{"formula": "decomposition of surface-bound CCN to surface-bound C2 and nitrogen adatom on Rh(211)", "xc": "rev-vdW-DF2", "remark": "this method missed its lab check", "activation energy from the adsorbed reactant [eV]": 1.53}
{"formula": "decomposition of surface-bound CH3C(O)2CHC(CH3)O to surface-bound CH3C(O)2CHC(CH2)O and hydrogen adatom on Ru(10-15)", "xc": "RPBE//rev-vdW-DF2", "activation energy from the adsorbed reactant [eV]": 0.40}
{"formula": "decomposition of surface-bound CH3 to surface-bound CH2 and hydrogen adatom on Mo(111)", "xc": "optB88-vdW//rev-vdW-DF2", "remark": "the same calculation in rev-vdW-DF2 missed its lab check", "activation energy from the adsorbed reactant [eV]": 0.77}
{"formula": "Mo(HI)(NH)I2* → Mo(NH)I2* + HI* on the Mo/N-terminated β-Mo2N(001) surface", "xc": "r2SCAN+rVV10//rev-vdW-DF2", "remark": "the same calculation in rev-vdW-DF2 missed its lab check; a bond is so stretched that an adsorbate may be little more than its pieces; the program warned about an electronic state; the path may not begin at the reactant's pose; only an estimate, as no saddle converged", "activation energy from the adsorbed reactant [eV]": 0.16}
{"formula": "the reaction COOH* → CO2* + H* on Co/Si-terminated CoSi(100)", "xc": "optB88-vdW//rev-vdW-DF2", "remark": "the same calculation in rev-vdW-DF2 missed its lab check", "activation energy from the adsorbed reactant [eV]": 1.23}
{"formula": "reaction CH3CH2CH2C* → CH3CH2CHC* + H* on Ru/Si-terminated CsCl-type RuSi(110)", "xc": "rev-vdW-DF2", "remark": "this method missed its lab check", "activation energy from the adsorbed reactant [eV]": 0.32}
{"formula": "the reaction N(CH3)3* → CH3N(CH2)CH3* + H* on Al/Ni-terminated NiAl(110)", "xc": "optB88-vdW//rev-vdW-DF2", "remark": "the same calculation in rev-vdW-DF2 missed its lab check", "activation energy from the adsorbed reactant [eV]": 1.41, "energy of the activated complex relative to the reactant in the gas phase [eV]": 0.31}
{"formula": "SiI3OH* → SiI2OH* + I* on the Si-terminated Mo3Si(110) surface", "xc": "optB88-vdW//rev-vdW-DF2", "remark": "the same calculation in rev-vdW-DF2 missed its lab check; the barrier may be too low, as DFT didn't follow the whole path", "activation energy from the adsorbed reactant [eV]": 0.38, "energy of the activated complex relative to the reactant in the gas phase [eV]": -1.96}
{"formula": "CH3C(O)CHC(CH2)O* → CH3C(O)CHC(CH)O* + H* on the Si-terminated CoSi2(111) surface", "xc": "r2SCAN+rVV10//rev-vdW-DF2", "remark": "the same calculation in rev-vdW-DF2 missed its lab check; the surface itself rearranges", "activation energy from the adsorbed reactant [eV]": 0.92}
{"formula": "CH2CCHCCH2* → CH2CCHCCH* + H* on Al/Rh-terminated RhAl(110)", "xc": "optB88-vdW//rev-vdW-DF2", "remark": "the same calculation in rev-vdW-DF2 missed its lab check; the barrier may be far too high, as the path may not begin at the reactant's lowest pose", "activation energy from the adsorbed reactant [eV]": 1.02}
{"formula": "reaction Ta(N(CH3)2)3(NH)* → Ta(N(CH3)2)3* + NH* on N-terminated ε-TaN(10-11)", "xc": "rev-vdW-DF2", "remark": "this method missed its lab check; the saddle has no imaginary mode on a rigid slab", "activation energy from the adsorbed reactant [eV]": 1.03}
{"formula": "(CH3)2NNH2* → CH3N(CH2)NH2* + H* on Ir(111) precovered with 11.6 F/nm²", "case": "periodic surface cell of 1.03 square nanometres", "xc": "optB88-vdW//rev-vdW-DF2", "remark": "the same calculation in rev-vdW-DF2 missed its lab check on clean surfaces' barriers", "activation energy from the adsorbed reactant [eV]": 0.48, "transition-state energy relative to that on the clean surface, both referenced to the gas phase [eV]": -2.52}